DFT results

H interstitial in amorphous In-Zn-O (In:Zn = 1:5), number of atoms: 150, sample index: 1 / HSE06 (relaxed in HSE06) + transition-state theory with r2SCAN prefactors (remark: a learned potential made the glass; the activation energy is too high, to judge by measurements) / log10 of the diffusion pre-exponential factor D$_0$ in cm²/s, charge state +1, 100 to 400 °C: -0.7
an O vacancy in amorphous In-Ga-Zn oxide (In:Ga:Zn = 4:1:1), 174-atom sample no. 1 / r2SCAN + transition-state theory (remark: a learned potential made the glass; not checked against measurements) / log10 of the diffusion pre-exponential factor D$_0$ in cm²/s, charge state +2, 100 to 400 °C: -1.3
interstitial H in amorphous In-Ga oxide (In:Ga = 1:1), 180-atom sample no. 4 / HSE06 + transition-state theory with r2SCAN prefactors (remark: a learned potential made the glass; the activation energy is too high, to judge by measurements) / log10 of the diffusion pre-exponential factor D$_0$ in cm²/s, charge state +1, 100 to 400 °C: -1.4
H interstitial in amorphous Ga-Zn-O (Ga:Zn = 1:5), number of atoms: 150, sample index: 6 / HSE06 + transition-state theory with r2SCAN prefactors (remark: a learned potential made the glass; the activation energy is too high, to judge by measurements) / log10 of the diffusion pre-exponential factor D$_0$ in cm²/s, charge state +1, 100 to 400 °C: -1.8
H interstitial in amorphous Ga$_2$O$_3$, number of atoms: 180, sample index: 6 / HISS + transition-state theory with r2SCAN prefactors (remark: a learned potential made the glass; the activation energy is too high, to judge by measurements) / log10 of the diffusion pre-exponential factor D$_0$ in cm²/s, charge state +1, 100 to 400 °C: -1.5
interstitial H in amorphous In-Zn oxide (In:Zn = 5:1), 174-atom sample no. 4 / HSE06 + transition-state theory with r2SCAN prefactors (remark: a learned potential made the glass; the activation energy is too high, to judge by measurements) / log10 of the diffusion pre-exponential factor D$_0$ in cm²/s, charge state +1, 100 to 400 °C: -2.2
an O vacancy in amorphous In-Ga-Zn oxide (In:Ga:Zn = 3:1:2), 168-atom sample no. 3 / HISS + transition-state theory with r2SCAN prefactors (remark: a learned potential made the glass; not checked against measurements; corrected for the glass's own relaxation) / log10 of the diffusion pre-exponential factor D$_0$ in cm²/s, charge state +2, 100 to 400 °C: -1.2
interstitial H in amorphous In-Ga-Zn oxide (In:Ga:Zn = 1:1:4), 156-atom sample no. 1 / DD-PBE0 + transition-state theory with r2SCAN prefactors (remark: a learned potential made the glass; the activation energy is too high, to judge by measurements) / log10 of the diffusion pre-exponential factor D$_0$ in cm²/s, charge state +1, 100 to 400 °C: -1.4